According to r2SCAN+rVV10, MoO$_{2}$Br$_{2}$ (No. 9) has a c-axis hole effective mass of 0.73 m0, a hole effective mass perpendicular to the bc plane of 1.9 m0 and a hole effective mass along the b axis of 17 m0. At the r2SCAN+rVV10 level, Sc$_{4}$Te$_{5}$Se (No. 12) shows a 44 component of the elastic stiffness tensor in Voigt notation of 27.4 GPa, a 55 component of the elastic stiffness tensor in Voigt notation of 20.4 GPa, a 66 component of the elastic stiffness tensor in Voigt notation of 26.3 GPa, a 15 component of the elastic stiffness tensor in Voigt notation of 1.9 GPa, a 25 component of the elastic stiffness tensor in Voigt notation of -1.6 GPa and a 35 component of the elastic stiffness tensor in Voigt notation of -2.2 GPa. According to r2SCAN+rVV10, C$_{18}$H$_{8}$BrCl$_{2}$F$_{3}$N$_{4}$ (No. 2) has a calculated VBM–CBM gap of 2.57 eV. At the DFT (r2SCAN) level, ZrAgAl (Pnma) shows a mean Bader basin volume V$_{Bader}$ of Zr of 16.9 Å3, a mean Bader basin volume V$_{Bader}$ of Ag of 23.6 Å3 and a mean Bader basin volume V$_{Bader}$ of Al of 15.3 Å3. At the DFT (r2SCAN) level, Ir$_{3}$Te$_{2}$Se$_{6}$ (No. 148) shows a selenium 4p occupation number per atom of 4.2 and a mean energy of the filled selenium 4p states measured from the Fermi level of -4.47 eV. According to DFT (r2SCAN), CrRh8Pt2 (C2/m) has a DOS at E$_{F}$ with SOC of 1.09 per eV per atom and a cohesive energy including spin-orbit coupling of 5.15 eV per atom. At the r2SCAN+rVV10 level, C18H15NO6 (P-1) shows an average electron effective mass of 6.40 m0. According to DFT (r2SCAN), TaMnFeAl (F-43m) has a V/N of 14.3 A^3/atom. According to DFT (r2SCAN), Rh8SnSb2 (Immm) has an antimony 5s occupation number per atom of 1.5, a mean energy of the filled antimony 5s states measured from the Fermi level of -10.43 eV, an antimony 5p occupation number per atom of 3.2 and a mean energy of the filled antimony 5p states measured from the Fermi level of -4.49 eV. According to DFT (r2SCAN), Sr$_{3}$Cu$_{2}$Zn$_{2}$As$_{4}$ (No. 164) has a G of 42.1 GPa, an elastic modulus of 103 GPa, a ν of 0.23, a density of 5.54 g cm⁻³, a bulk modulus −V(∂P/∂V) of 62.2 GPa and an A^U of 0.27. According to DFT (r2SCAN), Ag$_{3}$SBr (No. 63) has a mean Bader basin volume V$_{Bader}$ of Ag of 20.9 Å3, a mean Bader basin volume V$_{Bader}$ of S of 19.7 Å3 and a mean Bader basin volume V$_{Bader}$ of Br of 30.1 Å3. According to hybrid DFT (HSE06), NiS$_{3}$O$_{9}$ (No. 9) has a maximum absolute site-projected moment within Ni spheres of 1.75 μB. At the DFT (r2SCAN) level, Ni$_{2}$Pt$_{3}$Cu$_{4}$ (No. 12) shows a magnitude of the Ni spin magnetic moment with spin-orbit coupling of 0.83 μB, a magnitude of the Pt spin magnetic moment with spin-orbit coupling of 0.13 μB and a total spin magnetic moment with spin-orbit coupling of 1.91 μB per formula unit. At the DFT (r2SCAN) level, VMnRuGa (F-43m) shows a spectral reflectance R(λ) at 450 nm of 54 %, a spectral reflectance R(λ) at 550 nm of 55 %, a spectral reflectance R(λ) at 633 nm of 59 % and a spectral reflectance R(λ) at 650 nm of 60 %. According to DFT (r2SCAN), Hf$_{2}$Al$_{3}$Ge$_{2}$ (No. 12) has a real dielectric function ε$_{1}$(633 nm) of 6.8 and an imaginary permittivity ε″ at 633 nm of 28. At the hybrid DFT (HSE06) level, Cs$_{2}$USeBr$_{5}$ (No. 107) shows a maximum absolute site-projected moment within U spheres of 1.24 μB and a maximum absolute site-projected moment within Se spheres of 0.14 μB. At the r2SCAN+rVV10 level, Cu2SnTe4 (I-42m) shows a Cu–Te nearest-neighbor distance of 2.53 Å and a Sn–Te nearest-neighbor distance of 2.79 Å. According to hybrid DFT (HSE06), MgZn3Sb3 (R-3) has a calculated VBM–CBM gap of 0.00 eV. According to r2SCAN+U, PbFeNpO$_{6}$ (No. 163) has a magnitude of the Fe spin magnetic moment with spin-orbit coupling of 3.95 μB. At the DFT (r2SCAN) level, Nb$_{5}$Mo (No. 65) shows a spectral width of the hyperbolic regime of 0.00 eV and a mean imaginary part of the interband dielectric function from 800 to 2500 nm of 29. According to DFT (r2SCAN), Sc$_{6}$Si$_{2}$Bi (No. 71) has a 3d-projected local density of states at the Fermi level per eV per scandium atom of 0.85, a 3p-projected local density of states at the Fermi level per eV per silicon atom of 0.11, a 6s-projected local density of states at the Fermi level per eV per bismuth atom of 0.007 and a 6p-projected local density of states at the Fermi level per eV per bismuth atom of 0.079. At the r2SCAN+rVV10 level, Pb(AsF6)F (P-1) shows a 45 component of the elastic stiffness tensor in Voigt notation of 1.5 GPa, a 46 component of the elastic stiffness tensor in Voigt notation of 1.7 GPa and a 56 component of the elastic stiffness tensor in Voigt notation of 2.8 GPa. According to r2SCAN+rVV10, the 121Sb Mössbauer spectrum of Zn2SbBr (I-42d) has a δ(Sb) relative to InSb of 1.52 mm/s, a Sb Mössbauer quadrupole coupling constant e²qQ of 0.44 mm/s, a main component V$_{zz}$ of the EFG tensor at Sb of -1.01 ×10²¹ V/m² and a quadrupole asymmetry parameter for antimony of 0.00. At the r2SCAN+rVV10 level, Ba3SbBO3 (P63/mmc) shows a barium 5p occupation number per atom of 5.9, a centroid of the occupied Ba 5p PDOS (E$_{VBM}$ = 0) of -12.88 eV, an antimony 5s occupation number per atom of 1.8, a centroid of the occupied Sb 5s PDOS (E$_{VBM}$ = 0) of -7.39 eV, an antimony 5p occupation number per atom of 4.9 and a centroid of the occupied Sb 5p PDOS (E$_{VBM}$ = 0) of -0.52 eV.